DFT results

antipolar orthorhombic (Pbca) HfO$_2$ doped with 3.12 cat.% Mg, charge-compensated by oxygen vacancies on 1.56% of the O sites, epitaxial constraint: polar phase (001), biaxial strain 0%, orientation of lowest energy for this phase, 1 SQS, Hf$_{31}$MgO$_{63}$
functional: HSE06 on r²SCAN+rVV10 geometries
remark: not checked against measurements
ΔE$_{HOMO}$ relative to the polar Pca2_1 film, aligned at the anions: -0.08 eV
CBM position referenced to the CBM of the polar Pca21 film, using anion alignment: 0.01 eV

tetragonal P42/nmc phase of HfO$_2$ with 1.56% of the O sublattice left vacant without charge compensation, epitaxially matched to polar-phase (111) at 0% in-plane biaxial strain, oriented to minimize its own energy, Hf$_{32}$O$_{63}$ cell
functional: HSE06 on r²SCAN+rVV10 geometries
remark: not checked against measurements
ΔE$_{HOMO}$ relative to the polar Pca2_1 film, aligned at the anions: 0.17 eV
CBM position referenced to the CBM of the polar Pca21 film, using anion alignment: 0.04 eV

antipolar orthorhombic (Pbca) HfO$_2$ doped with 3.12 cat.% Ba, charge-compensated by oxygen vacancies on 1.56% of the O sites, epitaxial constraint: polar phase (001), biaxial strain -2%, orientation of lowest energy for this phase, 1 SQS, Hf$_{31}$BaO$_{63}$
functional: HSE06 on r²SCAN+rVV10 geometries
remark: not checked against measurements
ΔE$_{HOMO}$ relative to the polar Pca2_1 film, aligned at the anions: -0.19 eV
CBM position referenced to the CBM of the polar Pca21 film, using anion alignment: -0.06 eV

Ce-doped orthorhombic Pbcn HfO$_2$ with 6.25% of cation sites doped, epitaxial constraint: polar phase (001), biaxial strain 0%, orientation of lowest energy for this phase, 1 SQS, Hf$_{30}$Ce$_2$O$_{64}$
functional: HSE06 on r²SCAN+rVV10 geometries
remark: not checked against measurements
ΔE$_{HOMO}$ relative to the polar Pca2_1 film, aligned at the anions: -0.35 eV
CBM position referenced to the CBM of the polar Pca21 film, using anion alignment: -0.22 eV

Hf$_{0.5}$Zr$_{0.5}$O$_2$:Ge (Pca2₁, Ge on 6.25% of cation sites), epitaxial constraint: polar phase (001), biaxial strain -2%, orientation of lowest energy for this phase, 1 SQS, Hf$_{15}$Zr$_{15}$Ge$_2$O$_{64}$
functional: HSE06 on r²SCAN+rVV10 geometries
remark: not checked against measurements
ΔE$_{HOMO}$ relative to the polar Pca2_1 film, aligned at the anions: -0.05 eV
CBM position referenced to the CBM of the polar Pca21 film, using anion alignment: -0.05 eV

Mg-doped, O-deficient tetragonal ZrO$_2$ (P42/nmc) with Mg on 3.12% of cation sites and compensating vacancies on 1.56% of O sites, epitaxial constraint: polar phase (111), biaxial strain +3%, orientation of lowest energy for this phase, 1 SQS, Zr$_{31}$MgO$_{63}$
functional: HSE06 on r²SCAN+rVV10 geometries
remark: not checked against measurements; the polar phase is strongly distorted; the tetragonal cell is distorted, and is tetragonal only on average
ΔE$_{HOMO}$ relative to the polar Pca2_1 film, aligned at the anions: -0.01 eV
CBM position referenced to the CBM of the polar Pca21 film, using anion alignment: 0.14 eV

O-deficient, Ba-doped monoclinic ZrO$_2$ (P21/c), 3.12% of cation sites holding Ba and 1.56% of O sites empty for charge neutrality, epitaxial constraint: polar phase (001), biaxial strain 0%, orientation of lowest energy for this phase, 1 SQS, Zr$_{31}$BaO$_{63}$
functional: HSE06 on r²SCAN+rVV10 geometries
remark: not checked against measurements
ΔE$_{HOMO}$ relative to the polar Pca2_1 film, aligned at the anions: -0.03 eV
CBM position referenced to the CBM of the polar Pca21 film, using anion alignment: -0.04 eV

Sc-doped, O-deficient tetragonal Hf$_{0.5}$Zr$_{0.5}$O$_2$ (P42/nmc) with Sc on 6.25% of cation sites and compensating vacancies on 1.56% of O sites, epitaxial constraint: polar phase (111), biaxial strain -2%, orientation of lowest energy for this phase, 1 SQS, Hf$_{15}$Zr$_{15}$Sc$_2$O$_{63}$
functional: HSE06 on r²SCAN+rVV10 geometries
remark: not checked against measurements; the tetragonal cell is distorted, and is tetragonal only on average
ΔE$_{HOMO}$ relative to the polar Pca2_1 film, aligned at the anions: -0.07 eV
CBM position referenced to the CBM of the polar Pca21 film, using anion alignment: 0.41 eV

O-deficient, Ca-doped monoclinic ZrO$_2$ (P21/c), 3.12% of cation sites holding Ca and 1.56% of O sites empty for charge neutrality, epitaxial constraint: polar phase (111), biaxial strain +1%, orientation of lowest energy for this phase, 1 SQS, Zr$_{31}$CaO$_{63}$
functional: HSE06 on r²SCAN+rVV10 geometries
remark: not checked against measurements
ΔE$_{HOMO}$ relative to the polar Pca2_1 film, aligned at the anions: -0.16 eV
CBM position referenced to the CBM of the polar Pca21 film, using anion alignment: -0.07 eV

antipolar orthorhombic (Pbca) HfO2 with Si on 6.25% of the cation sites, clamped to the polar phase's (111) plane at +1% biaxial strain, in its own lowest orientation, one quasi-random Hf30Si2O64 cell
functional: HSE06 on r²SCAN+rVV10 geometries
remark: not checked against measurements
ΔE$_{HOMO}$ relative to the polar Pca2_1 film, aligned at the anions: 0.15 eV
CBM position referenced to the CBM of the polar Pca21 film, using anion alignment: -0.38 eV

Si-doped t-ZrO$_2$ (P42/nmc, 6.25% Si on cation sites), epitaxial constraint: polar phase (111), biaxial strain 0%, orientation of lowest energy for this phase, 1 SQS, Zr$_{30}$Si$_2$O$_{64}$
functional: HSE06 on r²SCAN+rVV10 geometries
remark: not checked against measurements
ΔE$_{HOMO}$ relative to the polar Pca2_1 film, aligned at the anions: -0.15 eV
CBM position referenced to the CBM of the polar Pca21 film, using anion alignment: 0.20 eV

antipolar orthorhombic (Pbca) Hf$_{0.5}$Zr$_{0.5}$O$_2$ doped with 6.25 cat.% Y, charge-compensated by oxygen vacancies on 1.56% of the O sites, epitaxial constraint: polar phase (001), biaxial strain -2%, orientation of lowest energy for this phase, 1 SQS, Hf$_{15}$Zr$_{15}$Y$_2$O$_{63}$
functional: HSE06 on r²SCAN+rVV10 geometries
remark: not checked against measurements
ΔE$_{HOMO}$ relative to the polar Pca2_1 film, aligned at the anions: -0.15 eV
CBM position referenced to the CBM of the polar Pca21 film, using anion alignment: 0.01 eV